* gaseous CHF3, name: trifluoromethane: ωB97X-D3(BJ) carbon–hydrogen distance 1.092 angstrom, center-to-ligand C-F separation 1.338 angstrom, bond angle ∠(F–C–F) 108 °, angle F-C-H 110 °
* transition state of the gas-phase abstraction Ir(MeCp)(cod) + H → Ir(cyclo[C(CH2)CHCHCHCH])(cod) + H2, doublet path; cod: 1,5-cyclooctadiene: ωB97X-D3(BJ) r_C–H (breaking bond) 1.31 angstrom, Mayer bond order for the C-H bond being cleaved 0.54, r_H–H (bond being formed) 0.98 angstrom, Mayer bond order for the newly forming hydrogen–hydrogen bond 0.45
* transition state for gas-phase oxidative addition of CH4 to RhCl(PF3) to give RhH(CH3)Cl(PF3), singlet path: ωB97X-D3(BJ) r_C–H (breaking bond) 1.47 angstrom, Mayer bond order for the C-H bond being cleaved 0.36, interatomic distance R(Rh-C) of the incipient bond 2.11 angstrom, Rh–C Mayer bond order (forming bond) 0.75, interatomic distance R(Rh-H) of the incipient bond 1.54 angstrom, Rh–H Mayer bond order (forming bond) 0.67
* the product complex of the gas-phase reaction Si(CH3)3(N(CH3)2) + Si(O)(OSiH3)3 → Si(CH2)(CH3)2(N(CH3)2) + Si(OH)(OSiH3)3, doublet; second reactant: a molecular model of a non-bridging oxygen, which is an Si-O radical; surface modeled: silica: ωB97X-D3(BJ) d(C–H) for the bond broken by the reaction 3.27 angstrom, MBO(C–H) for the bond broken during the reaction 0.00, d(O–H) for the bond formed by the reaction 1.00 angstrom, Mayer bond order of the new O–H bond made by the reaction 0.86